LaYInGe [Amm2, #38]
functional: HSEsol+SOC
computed VBM–CBM gap: 0.00 eV

InAl2Sb3 [I-4m2, #119]
functional: r²SCAN
remark: without LO-TO splitting
top zone-centre optical mode: 329 cm^-1

Ta3MoN2 [P3m1, #156]
functional: HSE06
remark: doubtful: it includes the strain energy of another functional's geometry
ΔE_f: -0.68 eV atom⁻¹

TaMoS3Te [P3m1, #156], ε_biax = -2% in the (0001) plane
functional: r2SCAN+D3(BJ)
remark: doubtful: two programs disagree under rVV10
magnetic moment: 0.15 μB per atom

K2NaNbO4 [I-4, #82]
functional: MACE-MPA-0 (machine-learned potential)
remark: without LO-TO splitting
top zone-centre optical mode: 753 cm^-1

AlNiF6 [R-3, #148], in the CrNiF6 lattice
functional: rMS-RPBEl
magnetic moment: 0.12 μB per atom

ZnCdO2 [P4/mmm, #123], uniaxial [001] strain of +1.2%
functional: PBEsol+U
electronic density of states near the Fermi level (within about 0.2 eV): 0.105 states/eV per atom
strain energy E_s: 0.696 meV per atom
stress along the uniaxial loading direction (positive for tension): 1.734 GPa

GaAl3SbAs3 [R3m], -2.4% uniaxial strain along [1-100]
functional: PBEsol
remark: without LO-TO splitting
top zone-centre optical mode: 364 cm^-1

W6IrAl [Pm-3]
functional: PET-OMat-S (machine-learned potential)
ΔE_f: -0.07 eV atom⁻¹

NaCrTiS4 [Cm]
functional: r²SCAN
maximum local spin moment: 2.817 μB

SrPdSi [P63/mmc, #194]
functional: optPBE-vdW
volume: 24.0 Å^3/atom

CsMgAuSe2 [P2/c, #13]
functional: r²SCAN
volume: 30.2 Å^3/atom

B2 PdIn
functional: HSE06
electronic density of states near the Fermi level (within about 0.2 eV): 0.264 states/eV per atom
average Fermi velocity: 13.00 10⁵ m/s
ΔE relative to P213: 8.59 meV per atom

wurtzite CdSe, uniaxial [1-100] strain of +2%, laterally clamped
functional: bond-order (force field)
strain energy E_s: 2.724 meV per atom
stress along the uniaxial loading direction (positive for tension): 1.569 GPa

Al5P2AsSb2 [I-4m2, #119]
functional: GAM
ΔE_f: 0.25 eV atom⁻¹

CdHe2TiF6 [Fm-3m, #225]
functional: LDA (VWN)
computed VBM–CBM gap: 4.87 eV